First-principles data

Crystal  System  Theory  Remark  Result
Mg-doped rocksalt ZnO with 50% of the cation sites substituted  stress-free, one quasi-random Zn24Mg24O48 cell  r²SCAN+rVV10  this method missed its lab check  energy relative to the wurtzite phase -54.2 meV per formula unit
gas-phase DI channel e⁻ + SbH2(NH2) → 2e⁻ + SbH(NH2)⁺ + H  -  r²SCAN-D4//ωB97X-D3(BJ)  not checked against measurements  0 K thermochemical threshold energy 9.93 eV
bare silicon (001) wafer surface, 2×1 reconstructed  reaction BH3(g) → BH2* + H* (dissociative adsorption; BH2 goes to the Sb atom and H to the Si atom) at the two atoms of one dimer (bare Si and bare Sb), 2.36 nm² cell  RPBE//r²SCAN+rVV10  not checked against measurements; other bonds change too  energy of the product relative to the separated reactants -1.00 eV
α-cristobalite SiO2(101) with 4.9 single silanols per nm²  O atom (in C9H24HfN3O3; bonded to O and C; accepting 2 H bonds from O) of the adsorbed product of the step O-Hf(NEtMe)3* + O3 → O-Hf(NEtMe)2(NMeCHMe-OOOH)* (earlier: Hf(NEtMe)4 binds at O-H and loses NEtMe as HNEtMe), coverage 0.61 per nm²  HSE06 ΔSCF on r²SCAN+rVV10 geometries  its lab check passed, but had no case like this; the product may have lower forms; less sure, as electrons probably drifted into a level that the hole pulls down  O 1s XPS binding energy referred to the vacuum level of the surface before adsorption and calibrated to a single measured peak 538.52 eV; O 1s BE shift from the substrate signal 0.56 eV